[DFT (LDA)] InAl3As3Sb [Amm2], neutral antisite In on the Sb sublattice (InSb), 32-atom cell, chemical potentials of the pure elements (remark: doubtful: it includes the strain energy of another functional's geometry): defect formation energy = 2.13 eV
[HSEsol] 1T-vanadium diselenide [P-3m1]: largest on-site spin moment = 1.366 μB
[DFT (r2SCAN)] NbPtB [Cmcm], neutral missing B atom (VB), 30-atom cell, chemical potentials of the pure elements: defect formation energy = 2.43 eV
[DSH] Rb2B2Se7 [P-1], C-for-B substitution (CB), sublattice concentration 1/8: theoretical largest energy gap near the Fermi level = 2.050 eV, theoretical HOMO-LUMO energy gap ΔEHL = 2.050 eV, cell spin magnetic moment = 1 μB, largest on-site spin moment = 0.343 μB
[DFT (PBEsol)] CaLa4Ag5 [P4/mmm]: K0 = 53 GPa
[DFT (r2SCAN)] Fe10SnSi [C2/m]: magnetization M = 2.06 μB/atom
[DFT (PBEsol)] MgTm [Pm-3m], (110) surface, 5.4 Å film: mean distance to the closest neighbouring atom = 3.233 Å, film thickness measured between the outermost atomic centers = 3.009 Å, minimum atomic pair distance r_min = 3.233 Å
[hybrid DFT (HSE06)] MgLa2O4 [Cmce], (110)-oriented surface, film thickness 7.5 Å: theoretical minimum vertical band gap = 4.355 eV
[r2SCAN+D3(BJ)] arsenic telluride, Cl-for-Te substitution (ClTe) (3-fold site) in a sheet, dopant: Cl, 4.76% (remark: doubtful): vacuum work function = 4.31 eV
[DFT (PBEsol)] La2Au3AgAl4 [P-4m2], neutral antisite Ag on the Au sublattice (AgAu) (5-fold site), 30-atom cell, chemical potentials of the pure elements: defect formation energy = 1.16 eV
[hybrid DFT (HSE06)] Tl2RuCl2Br4 [C2/m], (001) surface, 11.6 Å film: magnetization M = 0.22 μB/atom
[DFT (r2SCAN)] PdPt3Te8 [R-3] (remark: doubtful: differences from other cells or methods may come from unequal k-meshes, smearings or other settings): elastic stiffness coefficient c44 = 32.37 GPa